Computed values

Within SevenNet-l3i5 (machine-learned potential), NbRuIrCu in Pmmm, no. 47 (remark: doubtful: it relaxed to a cell whose proportions differ from the given one's by over 8%) is found to have a bulk modulus B of 270 GPa.

In2GaAlN4 in Pm was studied in HSE06, where its calculated E_g (direct) equals 1.657 eV.

Within PET-OMat-S (machine-learned potential), Ba4Pd2CuAuP4 in Imm2, no. 44 is found to have a Voigt–Reuss–Hill shear modulus of 27.69 GPa, a Young's modulus E in the Hill approximation of 72.05 GPa, a highest phonon frequency at q = 0 for the cell used in the calculation of 269.1 cm^-1, a Ba2PdCuP2–Ba2PdAuP2 mixing energy (P-6m2 endmembers as reference) of -2.302 meV atom⁻¹, a Poisson's ratio (Hill) of 0.301 and an isotropic aggregate V_P of 3.914 km/s.

Within rVV10, ScSb2Se2S2Br in C2/m (+2% uniaxial strain along [010]) is found to have a calculated E_g (direct) of 1.184 eV.

Within LDA (VWN), W4Mo2C3Si3 in P3m1, no. 156 is found to have a calculated bandgap energy of 0.00 eV.

Mg2ZnGa5 in Cmmm, no. 65 was studied in r2SCAN, where its DOS near E_F (about ±0.2 eV) equals 0.338 states/eV per atom.

NaHClBr in Cm, no. 8 ((100) in-plane biaxial strain of +1.5%) was studied in r2SCAN, where its a-axis length equals 7.479 angstrom, its cell length b equals 4.460 angstrom, its lattice parameter c equals 6.778 angstrom, its theoretical density equals 2.263 g/cm3 and its average nearest-neighbor distance ⟨d_NN⟩ equals 1.903 angstrom.

Within r2SCAN, SrCoSi6 in P4/mmm, no. 123 is found to have a formation energy from the elements of -0.13 eV/atom.

ordered Cd0.5Zn0.5S in P3m1, no. 156 ((0001) in-plane biaxial strain of -1%) was studied in PBEsol (remark: doubtful), where its static ε_r equals 9.3.

Within HSE06, CoRh7 in Fm-3m (remark: not the ground state) is found to have a calculated bandgap energy of 0.00 eV.

Within HSEsol, W2Ti2S7Se in P3m1 is found to have a DOS near E_F (about ±0.4 eV) of 0.163 states/eV per atom.

LaCu2In3 in P6/mmm, no. 191 was studied in MACE-MPA-0 (machine-learned potential) (remark: without LO-TO splitting), where its highest-frequency Γ mode without LO–TO splitting equals 194 cm^-1.

Within TASK, GeSi3C3Sn in Cm, no. 8 is found to have a hole conductivity effective mass (directional harmonic mean) of 0.308 m_e.

Within CHGNet 0.3.0 (machine-learned potential), Sr2Bi2O7 in Imma, no. 74 (-2.4% strain along [001], no Poisson relaxation) is found to have a strain-induced change in total energy of 4.408 meV atom⁻¹ and a uniaxial normal stress (compression negative) of -3.780 GPa.

Within r2SCAN, Ca6InGaO2 in Fm-3m, no. 225 (at a pressure of 1 GPa) is found to have an atomic volume of 21.9 Å^3/atom.

SrAl2S4 in I422 (on the lattice of BaAl2S4) was studied in HSE06, where its calculated bandgap energy equals 4.62 eV.

Within BEEF-vdW, Sc2ZrPd2Pt in Immm, no. 71 is found to have an atomic volume of 19.3 Å^3/atom.

Within vdW-DF-C09, Cd6SSe4Te in P3m1, no. 156 is found to have an atomic volume of 28.3 Å^3/atom.

Mg4STe3 in Cm (-2% biaxial strain in the (001) plane) was studied in r2SCAN (remark: without LO-TO splitting), where its highest-frequency Γ mode without LO–TO splitting equals 337 cm^-1.

InB3N4 in Cm (+1% biaxial strain in the (001) plane) was studied in HSE06, where its calculated bandgap energy equals 2.03 eV.

Within PBEsol, NiAgAl2 in Fm-3m is found to have a lowest q = 0 optical phonon frequency ν_opt (minus sign if imaginary) of 116.4 cm^-1, a dimensionless electron–phonon coupling λ_el-ph of 0.312 and a mean free path of electrons at 300 K of 16.63 nm.

B27 TiSi ((001) in-plane biaxial strain of -0.5%) was studied in r2SCAN, where its atomic volume equals 14.6 Å^3/atom.

Within PBEsol, Cu2CdSnSe2Te2 in Fmm2, no. 42 is found to have an atomic volume of 26.6 Å^3/atom.

Within PET-OMAD-S (machine-learned potential), Hg3ZnSeTe3 in Pmm2, no. 25 ((001) in-plane biaxial strain of +0.8%) (remark: without LO-TO splitting) is found to have a highest-frequency Γ mode without LO–TO splitting of 179 cm^-1.

Within PBEsol, ScRuNiAl in F-43m, no. 216 is found to have an elastic stiffness coefficient c44 of 85.26 GPa, a Poisson's ratio (Hill) of 0.285, an isotropic aggregate V_P of 6.319 km/s, a transverse wave speed c_T in a polycrystalline solid of 3.463 km/s and a Debye temperature from elastic constants of 477.9 K.

GaB2 in P6/mmm, no. 191 was studied in LDA, where its DOS near E_F (about ±0.2 eV) equals 0.159 states/eV per atom and its ⟨v_F⟩ equals 15.71 10⁵ m/s.

AuInAg2 in P4/mmm, no. 123 was studied in N12 (remark: doubtful), where its ⟨v_F⟩ equals 9.932 10⁵ m/s.

Within PBEsol, Ba2CdB2O6 in C2/m, no. 12 (uniaxial strain ∥ [010]: +1%) is found to have an atomic volume of 13.4 Å^3/atom.

Within AM05, Mg2Hf2GeO8 in C2, no. 5 (remark: doubtful) is found to have a hole conductivity effective mass (directional harmonic mean) of 2.194 m_e.

V2Ta3 in R-3m was studied in PBEsol (remark: without LO-TO splitting), where its highest-frequency Γ mode without LO–TO splitting equals 219 cm^-1.

HfW2O8 in P-3m1, no. 164 ((0001) in-plane biaxial strain of -0.8%) was studied in HSE06+D3, where its atomic volume equals 16.6 Å^3/atom.

K2AsF5 in I4mm, no. 107 was studied in SCAN+rVV10, where its formation energy from the elements equals -2.70 eV/atom.